Calculated properties

crystal & system & method & remark & result \\
\hline
wurtzite GaN with Ca on 12.5% of the cation sites and compensating vacancies on 4.17% of the N sites & stress-free, one quasi-random Ga42Ca6N46 cell, single domain & r²SCAN+rVV10 & this method missed its lab check; the gap is narrow, which makes responses unsure & d$_{33}$ 6.3 pm/V; d$_{31}$ -2.4 pm/V; d$_{15}$ -4.8 pm/V; d33,f piezo coefficient of a clamped thin film (c-axis direction) 4.68 pm/V \\
α-cristobalite SiO2(101) with 4.9 single silanols per nm² & surface O atom (bonded to Si, and to Si of the adsorbate; level with the adsorbate-free surface's top heavy atom) beside the adsorbed product of the step O-SiMe2(NMe2)* + O3 → O-SiMe(NMe2)(CH2-OOOH)* (earlier: SiMe2(NMe2)2 binds at O-H and loses NMe2 as HNMe2), coverage 0.61 per nm² & r²SCAN+rVV10 & the product may have lower forms & internuclear distance of the oxygen-silicon bond 1.61 angstrom; substrate–adsorbate bond distance d(O–Si) 1.63 angstrom \\
vapor-phase conversion of Al(C$_{2}$H$_{5}$)$_{3}$ and Al(CH$_{3}$)$_{3}$ into Al(C$_{2}$H$_{5}$)$_{2}$(CH$_{3}$) and Al(C$_{2}$H$_{5}$)(CH$_{3}$)$_{2}$ by exchange of ligands & - & collision theory for hard spheres 5 Å across & not checked against measurements; no saddle was found, and the real rate may be far lower & upper limit to log₁₀ k at 100 °C (high-pressure limit, k in cm³ molecule⁻¹ s⁻¹) -9.5; upper limit to log₁₀ k at 200 °C (high-pressure limit, k in cm³ molecule⁻¹ s⁻¹) -9.5; upper limit to log₁₀ k at 300 °C (high-pressure limit, k in cm³ molecule⁻¹ s⁻¹) -9.4; upper limit to log₁₀ k at 400 °C (high-pressure limit, k in cm³ molecule⁻¹ s⁻¹) -9.4 \\
monoclinic As$_{2}$Se$_{3}$ & H in an interstitial position (H$_{\mathrm{i}}$) & G₀W₀@r²SCAN + r²SCAN+rVV10 relaxation energies & a lower state may be missing; not converged with the cell's size; not checked against measurements & transition level ε(+1/-1) measured from the VBM 1.19 eV \\
a free-standing (101) film of 8 cation layers cut from polar orthorhombic (Pca21) HfO2 & polar axis c, with 1 × (OH⁻ added on the positive face and H⁺ added on the negative face) per 36 Å² cell & r²SCAN+rVV10 & the same calculation in HSE06 missed its lab check; sensitive to the arrangement of H; the k-mesh can miss a band edge & bulk-based ionization potential (IP) of the positive polar face 6.36 eV; IE from the bulk valence band edge (P⁻ face) 6.16 eV \\
pristine Mo(110) & reaction MoO2(acac)2 → C10H13MoO6* + H* (by C-H scission; MoO2(acac)2 = bis(acetylacetonato)dioxomolybdenum) at a full inhibitor layer of bis(dimethylamino)dimethylsilane (bound by SiMe2(NMe2)2 → SiC6H17N2* + ½ H2; 2.0 per nm²), lateral cell area: 1.54 nm² & r²SCAN+rVV10 & not checked against measurements; the adsorbed precursor is ionized, so this holds only at about one per cell; the inhibitors move aside, over an unknown barrier & activation barrier relative to the adsorbed state 1.04 eV \\
gaseous PbCl & name: lead monochloride & ωB97X-D3(BJ) & - & zero-point vibrational energy (ZPVE) 0.020 eV; ω$_{harm}$ 327 cm⁻¹ \\
amorphous phase of In-Ga-Zn-O with 2:1:1 cation stoichiometry & O atom (bonded to 3 In; 3.13 Å from the defect) at an O vacancy holding one H (charge +1; as H on metal; the missing O was bonded to 1 In and 2 Ga; nearest metals In at 1.9 Å, Ga at 2.4 Å, Ga at 2.7 Å, Zn at 3.2 Å and Zn at 3.3 Å) & r2SCAN & such values missed their lab check; a learned potential made the glass & ¹⁷O C_Q -4.93 MHz; quadrupole asymmetry parameter η 0.89 \\
boron at the coincidence-lattice interface of rhodium (111) with the (0001) face of β-phase Si$_{3}$N$_{4}$ & area per solute 1.56 nm², supercell with 25:3 surface cells, rotation angle 30°, in-plane strains in Si$_{3}$N$_{4}$ of 2% and 2% & r2SCAN & this method missed its lab check; an idealized interface, with no sites tried inside the Si3N4; the host has moments that may be an artifact; may not be fully relaxed & Rice-Wang ΔW$_{sep}$ per solute, solute retained on the cleaved Rh surface (< 0 embrittling) 0.52 eV; change in ideal work of separation per area, solute remaining on the Rh surface 0.05 J/m2 \\
underdense amorphous InGaZnO$_{4}$ of density 4.75 g/cm³ & Ga atom (neighbours O at 1.79, 1.81, 1.84 and 1.84 Å; nearest metal In at 2.97 Å; 2.38 Å from the defect) at interstitial H (charge +1; as a hydroxyl; nearest metals Ga at 2.4 Å, Zn at 2.6 Å, Ga at 3.2 Å, In at 3.2 Å and Ga at 3.4 Å) & LAK ΔSCF on r²SCAN geometries & not checked against measurements; a learned potential made the glass; includes a lasting rearrangement of the glass; without the cell's charged background, about 0.2 eV higher per unit of positive charge & XPS chemical shift ΔE$_{b}$ of the Ga 2p level relative to its mean in the defect-free film -0.17 eV \\
monoclinic P21/c Hf$_{0.5}$Zr$_{0.5}$O$_{2}$ doped with 6.25% Ge on the cation sites & epitaxially strained to the (001) plane of the polar phase at +3% biaxial strain, in its own lowest-energy orientation, single Hf$_{15}$Zr$_{15}$Ge$_{2}$O$_{64}$ SQS & r²SCAN+rVV10 & not checked against measurements & min(a$_{pc}$, b$_{pc}$, c$_{pc}$) 5.063 angstrom; intermediate pseudocubic lattice constant 5.168 angstrom; length of the longest pseudocubic cell edge 5.436 angstrom \\
amorphous In-Ga-Zn oxide (In:Ga:Zn = 2:2:1) & In atom (bonded to 6 O at 2.07 to 2.57 Å), defect-free, quenched sample 1 & r²SCAN with semicore states & such values missed their lab check, which had only other elements; a learned potential made the glass & ¹¹⁵In NMR quadrupolar coupling parameter C_Q 227 MHz \\